{"formula": "Pt2S3Se3Ti", "sg": "P3m1", "xc": "rVV10", "density of states within about 0.2 eV of the Fermi level [states/eV per atom]": 0.179, "shear modulus (Hill average) [GPa]": 25.84, "Young's modulus (Hill average) [GPa]": 64.90, "elastic constant C11 [GPa]": 139.8, "elastic constant C12 [GPa]": 43.44, "elastic constant C13 [GPa]": 25.14}
{"formula": "MoNb2Ta", "sg": "C2/m", "xc": "r2SCAN+SOC", "density of states within about 0.2 eV of the Fermi level [states/eV per atom]": 1.092, "mean Fermi velocity [10⁵ m/s]": 5.420}
{"formula": "AgAu2Ga2Lu", "sg": "P-3m1", "xc": "PBEsol", "density of states within about 0.2 eV of the Fermi level [states/eV per atom]": 0.394, "shear modulus (Hill average) [GPa]": 34.31, "Young's modulus (Hill average) [GPa]": 93.23, "elastic constant C11 [GPa]": 190.9, "elastic constant C12 [GPa]": 106.0, "elastic constant C13 [GPa]": 80.91}
{"formula": "BiO2Y2", "sg": "I4/mmm", "case": "ε_biax = -1.2% in the (100) plane", "xc": "r2SCAN", "density of states within about 0.2 eV of the Fermi level [states/eV per atom]": 0.118, "energy relative to the unstrained cell [meV/atom]": 1.572, "mean in-plane stress, positive in tension [GPa]": -1.207}